First-principles data

the gas-phase ligand exchange Rh(C2H4)2(acac) + Al(CH3)3 → Rh(C2H4)2(CH3) + Al(acac)(CH3)2 (acac: acetylacetonate) was studied in PBE0-D3(BJ)//ωB97X-D3(BJ) (remark: not checked against measurements), where its ΔH_rxn at 298 K equals -90.1 kJ/mol.
Within harmonic transition-state theory on r2SCAN+rVV10//rev-vdW-DF2, the reaction Cu(hfac)(vtms)* → Cu(CF3C(O)CC(CF3)O)(vtms)* + H* on Al-terminated θ-CuAl2(001) precovered with 5.5 CH3 per nm² (1.83 nm² cell, hfac: hexafluoroacetylacetonate, vtms: vinyltrimethylsilane, SiC5H12) (remark: the same calculation in rev-vdW-DF2 missed its lab check on clean surfaces' barriers; the surface itself rearranges; the layer rearranges into a higher form than its reference, and a lower one may exist; may be too fast, as any rise to the separated fragments isn't counted) is found to have a base-10 logarithm of the reaction probability per incident gas molecule at 300 °C, if not blocked by the layer of -0.7.
Within a collision-limit estimate on ωB97M(2)//PBE0-D3(BJ), the gas-phase reaction [GaH3]2 → 2 GaH3 (remark: not checked against measurements) is found to have a log10 of an upper bound on the high-pressure rate constant in s⁻¹ at 200 °C of 5.3, a log10 of an upper bound on the high-pressure rate constant in s⁻¹ at 300 °C of 7.2 and a log10 of an upper bound on the high-pressure rate constant in s⁻¹ at 400 °C of 8.6.
An O vacancy (charge +1; the missing O was bonded to 1 In, 1 Ga and 1 Zn; nearest metals In at 1.8 Å, Zn at 2.0 Å, Ga at 2.8 Å, In at 3.6 Å and Zn at 4.0 Å) in reduced-density amorphous InGaZnO4 (ρ = 4.75 g cm⁻³) was studied in HSE06 on r2SCAN geometries (remark: not checked against measurements; a learned potential made the glass; this form is never the stable one in HSE06), where its overall ESR hyperfine broadening from In, Ga and H nuclei (standard deviation σ) equals 439.2 mT, its overall ESR hyperfine broadening from In, Ga and H nuclei (standard deviation σ, single dominant nucleus excluded) equals 2.1 mT and its spin participation ratio (as a fraction of a cell of about 170 atoms) equals 0.028.